When a substitutional Co impurity at the Sn site (CoSn) in A15 Ta3Sn (25% Co) is calculated with HSE06 hybrid DFT, the density of states within about 0.4 eV of the Fermi energy is 0.910 states/eV per atom.

We ran rVV10 on ZrTe3 (space group P21/m, #11) and found that its density of states within about 0.4 eV of the Fermi energy is 0.337 states/eV per atom.

We ran r2SCAN+rVV10 on a neutral C interstitial (C_i) in Ni7B3 (space group P63mc, #186) (40-atom cell) and found that its density of states within about 0.4 eV of the Fermi energy is 0.504 states/eV per atom.

When MoAl12 (space group Im-3, #204) is calculated with HSE06 hybrid DFT (remark: doubtful), the density of states within about 0.4 eV of the Fermi energy is 0.252 states/eV per atom.

When a substitutional Ag impurity at the Pd site (AgPd) in TaPdCu4 (space group F-43m, #216) (1 in 4) is calculated with r2SCAN+SOC, the density of states within about 0.4 eV of the Fermi energy is 0.431 states/eV per atom.

We ran r2SCAN meta-GGA on TaSn3S7Se (space group P3m1, #156) and found that its density of states within about 0.4 eV of the Fermi energy is 0.182 states/eV per atom.

We ran DFT (PBEsol) on a neutral Si monovacancy (VSi) (5-fold site) in La2Pt4SnSi3 (space group P-4m2, #115) (30-atom cell) and found that its density of states within about 0.4 eV of the Fermi energy is 0.539 states/eV per atom.

When IrRuCo2Ni4Al8 (space group Fmm2) is calculated with r2SCAN meta-GGA (remark: doubtful: the average over energy may be far from the value at the Fermi level itself, and can even change the other way), the density of states within about 0.4 eV of the Fermi energy is 0.333 states/eV per atom.

We ran r2SCAN+D3(BJ) on a substitutional Cl impurity at the Se site (ClSe) (6-fold site) in As8Se3 (space group R-3m, #166) (1 in 12) and found that its density of states within about 0.4 eV of the Fermi energy is 0.211 states/eV per atom.

When a substitutional Hg impurity at the Al site (HgAl) in PdAl2 (space group Fm-3m, #225) (1 in 32) is calculated with DFT (PBEsol) (remark: doubtful), the density of states within about 0.4 eV of the Fermi energy is 0.351 states/eV per atom.

We ran r2SCAN meta-GGA on a substitutional Zn impurity at the In site (ZnIn) in Ti2MnIn (space group P4/mmm, #123) (1 in 8) and found that its density of states within about 0.4 eV of the Fermi energy is 0.511 states/eV per atom.

When a substitutional Si impurity at the Ga site (SiGa) (next to 8 Ga and 4 Nb) in TiNbGa6 (space group P4/mmm, #123) (1 in 24) is calculated with DFT (PBEsol), the density of states within about 0.4 eV of the Fermi energy is 0.256 states/eV per atom.

We ran DFT (PBEsol) on a neutral Ge monovacancy (VGe) (site 1 of 5) in ordered Ge2.5Si2.5C (space group P1, #1) (48-atom cell) and found that its density of states within about 0.4 eV of the Fermi energy is 0.184 states/eV per atom.

We ran MS2 on a substitutional Zr impurity at the Hf site (ZrHf) in Hf2Ge (space group I4/mcm, #140) (1 in 16) and found that its density of states within about 0.4 eV of the Fermi energy is 0.443 states/eV per atom.

We ran HISS on Ru2GeSn (space group P4/mmm) and found that its density of states within about 0.4 eV of the Fermi energy is 0.148 states/eV per atom.

We ran HSE06 hybrid DFT on a substitutional Si impurity at the Al site (SiAl) (site 1 of 2) in Ta2Ru5Al3 (space group P-1, #2) (1 in 9) and found that its density of states within about 0.4 eV of the Fermi energy is 0.260 states/eV per atom.

When a substitutional Au impurity at the Al site (AuAl) in Nb2AlC MAX phase (space group P63/mmc, #194) (1 in 8) is calculated with r2SCAN meta-GGA, the density of states within about 0.4 eV of the Fermi energy is 0.395 states/eV per atom.

We ran DFT-LDA on Ga substituting for In in CaAu2In (space group P63/mmc) (1 in 8) and found that its density of states within about 0.4 eV of the Fermi energy is 0.390 states/eV per atom.

When a substitutional Cd impurity at the Al site (CdAl) in Ti5ZnAl2 (space group C2/m, #12) (1 in 8) is calculated with vdW-DF2, the density of states within about 0.4 eV of the Fermi energy is 1.042 states/eV per atom.

When Br substituting for S (4-fold site) in V3S4 (space group P63/m) (6.25% Br) is calculated with AM05, the density of states within about 0.4 eV of the Fermi energy is 0.551 states/eV per atom.

When CdRhF6 (space group R-3, #148) is calculated with DFT (PBEsol), the density of states within about 0.4 eV of the Fermi energy is 0.617 states/eV per atom, the degree of spin polarisation around EF is -59.43 % and the maximum site-projected spin moment is 0.580 μB.

When a substitutional La impurity at the Ca site (LaCa) (14-fold site) in Ca4AuAg2In (space group R-3m, #166) (1 in 16) is calculated with DFT (PBEsol), the density of states within about 0.4 eV of the Fermi energy is 0.597 states/eV per atom.

When Nb3WSi2C6 (space group P3m1, #156) is calculated with SOGGA11, the density of states within about 0.4 eV of the Fermi energy is 0.453 states/eV per atom.

We ran DFT (PBEsol) on VRu4Si3 (space group P4/mmm, #123) and found that its density of states within about 0.4 eV of the Fermi energy is 0.534 states/eV per atom, its degree of spin polarisation around EF is 52.26 % and its maximum site-projected spin moment is 0.904 μB.